Simulation summary

[vdW-DF] Ta3Nb2N5 (P-6m2), neutral Ta-on-Nb antisite, 40-atom cell: electronic density of states near the Fermi level (within about 0.4 eV) = 0.107 states/eV per atom
[PBEsol] SrNi12B6 (R-3m), Au substituting for Ni (3-fold site), 8.33% Au: electronic density of states near the Fermi level (within about 0.4 eV) = 0.487 states/eV per atom
[r²SCAN+rVV10] MgMnSn (P4/nmm), As substituting for Sn, on 1 of 8 sublattice sites: electronic density of states near the Fermi level (within about 0.4 eV) = 0.438 states/eV per atom, near-EF spin polarization = -32.96 %, M_tot per cell = 30.68 μB, largest local spin magnetic moment μ_spin = 4.009 μB
[PBEsol] ScRhCoSi2 (I-4m2), neutral Si antisite on the Co site, 25-atom supercell: electronic density of states near the Fermi level (within about 0.4 eV) = 0.505 states/eV per atom
[HSE06] Y4PtGa3 (P1), neutral Pt self-interstitial, 32-atom supercell: electronic density of states near the Fermi level (within about 0.4 eV) = 0.566 states/eV per atom
[HSE12s] Sc2GeTe (R-3m): electronic density of states near the Fermi level (within about 0.4 eV) = 0.120 states/eV per atom
[r²SCAN+SOC] La4PdSn3 (Pmm2), neutral Sn antisite on the La site (next to 2 La, 2 Pd and 5 Sn), 32-atom supercell: electronic density of states near the Fermi level (within about 0.4 eV) = 0.783 states/eV per atom
[PBEsol] HfCo2 (Fd-3m), Mo substituting for Co, on 1 of 16 sublattice sites: electronic density of states near the Fermi level (within about 0.4 eV) = 1.246 states/eV per atom
[r²SCAN+rVV10] PdPt2Al (P4/mmm): electronic density of states near the Fermi level (within about 0.4 eV) = 0.661 states/eV per atom
[r²SCAN] VTa2Si2 (P4/mbm): electronic density of states near the Fermi level (within about 0.4 eV) = 0.572 states/eV per atom
[r²SCAN+SOC] Sr2Au3Ga4Bi (C222): electronic density of states near the Fermi level (within about 0.4 eV) = 0.359 states/eV per atom
[SOGGA] Sc3RuAl2 (P4/mmm), Fe substituting for Ru, on 1 of 4 sublattice sites: electronic density of states near the Fermi level (within about 0.4 eV) = 0.415 states/eV per atom